Computed values

CH₃CH(CH)NCHCNC(CH₂)CH₂* → CH₃CH(C)NCHCNC(CH₂)CH₂* + H* on Ni(111) by optB88-vdW//rev-vdW-DF2 (remark: the same calculation in rev-vdW-DF2 missed its lab check) → forward activation barrier from the adsorbed reactant 0.63 eV
CH₃CH₂CH₂* → CH₃CHCH₂* + H* on Mo(110) by r²SCAN+rVV10//rev-vdW-DF2 (remark: the same calculation in rev-vdW-DF2 missed its lab check) → forward activation barrier from the adsorbed reactant 0.27 eV